DFT results

| Formula | Symmetry | Case | Theory | Remark | Result |
|---|---|---|---|---|---|
| ZnTe (zinc telluride) | P6$_{4}$22 | Rh$_{\mathrm{Zn}}$ center, 1 in 12 | PBEsol | doubtful | total spin magnetic moment of the cell 0.331 μB; largest on-site spin moment 0.141 μB |
| RhNiCuGa | - | (110)-oriented slab, about 8 Å thick, with Mn for the outermost Cu | PBEsol | - | largest on-site spin moment 3.733 μB |